Simulation summary

At the PBE level, L21 InZrPd2 shows a cell volume per atom of 18.2 A^3/atom.

At the HSE06 level, NbTlOCl4 [C2] shows a calculated smallest direct gap of 2.97 eV.

At the r2SCAN level, Ta2LaB2C [I4/mmm] shows a formation enthalpy of -0.24 eV/atom.

According to r2SCAN+rVV10, InTl4As3 [Pc] has a ρ of 8.32 g cm⁻³, an energy of cohesion of 2.66 eV/atom and a N(EF) of 0.04 per eV per atom.

At the PBE level, Mn2NbB2C [Cmmm] shows a ρ of 6.97 g cm⁻³, an energy of cohesion of 6.35 eV/atom and a N(EF) of 0.50 per eV per atom.

According to r2SCAN, RbB2O3F [P321] has a modulus of rigidity of 28 GPa and a Young's modulus of 70 GPa.

At the PBE level, Nb2Tm4O11 [P1] shows a cell volume per atom of 12.6 A^3/atom.

According to r2SCAN, As4S [Cmcm] has a net magnetic moment μ of 0.00 μB per atom.

Experiment gives Mo3S4 (R-3) a band gap of 0 eV (Mo6PbS8 type, a metal, no gap). According to r2SCAN+rVV10, Chevrel-phase Mo3S4 has a calculated bandgap of 0.00 eV.

At the r2SCAN level, Li3YCl6 [P-31m] shows a formation enthalpy of -2.24 eV/atom.

At the r2SCAN+rVV10 level, PbF3 [R-3m] shows a formation enthalpy of -2.30 eV/atom.

According to r2SCAN, Ba3TiTc2O9 [P-3m1] has a net magnetic moment μ of 0.00 μB per atom.

According to r2SCAN, Pd2CuF6 [P2_1/c] has a largest local moment of 1.32 μ_B and a Js of 0.00 T.

At the PBE level, BiBaCs [Pnma] shows a net magnetic moment μ of 0.00 μB per atom.

According to PBEsol+DMFT at 600 K with no 4f levels on trivalent Yb, paramagnetic, perovskite CrYbO3 (valence: 3, double counting: following, kelvin: 600) has a band gap of the paramagnetic state from DMFT of 2.6 eV, a maximum persistent local magnetic moment along one axis in the paramagnetic state (DMFT) of 2.9 μ_B and a largest equal-time local moment ⟨m_z²⟩^(1/2) from dynamical mean-field theory (DMFT) of 3.04 μ_B.

At the r2SCAN level, UBC [Cmcm] shows a cell volume per atom of 12.2 A^3/atom.

At the LDA level, SnCdK [P6_3/mmc] shows a formation enthalpy of -0.15 eV/atom.

At the r2SCAN level, Th2GeO6 [Ccce] shows a r2SCAN high-frequency relative permittivity of 4.27.

According to r2SCAN+U, Cr3Al2LiO8 [R3m] has a net magnetic moment μ of 0.00 μB per atom.

When SnSe (Pnma) is measured, the formation enthalpy is -88.6 kJ/mol. According to r2SCAN, alpha-SnSe [Pnma] has a formation enthalpy of -0.46 eV/atom.

According to r2SCAN, BaSrBi [I4/mmm] (element: F) has a mean binding energy of fluorine atoms occupying interstitial voids of 5.94 eV/atom, a ΔV/V0 on F insertion of 4.7 %, a number of F atoms inserted per formula unit of 1, a ΔE vs. competing phases (F-filled host) of 70 meV/atom and an average binding energy of inserted F of 5.94 eV.

At the HSE06 level, PbAu2F8 [P422] shows a calculated bandgap of 3.85 eV.

According to rev-vdW-DF2, vacancy-ordered double perovskite TiCs2Br6 has a net magnetic moment μ of 0.00 μB per atom.

According to r2SCAN, maricite NaMnPO4 [Pnma] has a net magnetic moment μ of 0.00 μB per atom.

According to r2SCAN, LuSc2Hf6 [P63/mmc] has a calculated bandgap of 0.00 eV.

At the r2SCAN level, CoUB2 [Pnma] shows a net magnetic moment μ of 0.61 μB per atom.

At the r2SCAN level, Na3PrS3 [R-3c] shows a cell volume per atom of 23.1 A^3/atom.

According to r2SCAN+rVV10, MgPtTe2Br2 [P-3m1] has a net magnetic moment μ of 0.00 μB per atom.

At the r2SCAN+U level, NbCr2O6 [P4_2/mnm] shows a largest local moment of 2.15 μ_B, a Js of 0.62 T, an absolute value of the spin polarization at EF of 100 % and a lowest energy among non-FM spin configurations, referenced to FM of 35 meV per magnetic atom.

Measurements on BaCO3 (witherite, Pnma) find a formation enthalpy of -291.3 kcal/mol (single crystal, 298 K). According to PBE, BaCO3 [P2_13] has a formation enthalpy of -2.22 eV/atom.

At the r2SCAN+U level, Cr2LiAsO6 [R3] (element: Li) shows a mean binding energy of the Li of 4.79 eV per atom, a mean voltage for removing all the Li of 4.79 V, a swelling with the Li, against the emptied crystal of 2.6 %, an energy above rivals with all the Li removed of 186 meV per atom and a mean voltage of taking out all its Li of 4.79 V.

According to r2SCAN+rVV10, elpasolite BiNaCs2F6 [Fm-3m] has a calculated bandgap of 5.51 eV.